Calculated properties

r2SCAN meta-GGA predicts that zinc-blende SnGe (remark: doubtful: it includes the strain energy of another functional's geometry) has an energy relative to the I-4m2 phase of -237.6 meV atom⁻¹.
LAK gives LaAgO3 (Pm-3m) (remark: doubtful: it includes the strain energy of another functional's geometry) a ΔH_f of -1.77 eV/atom.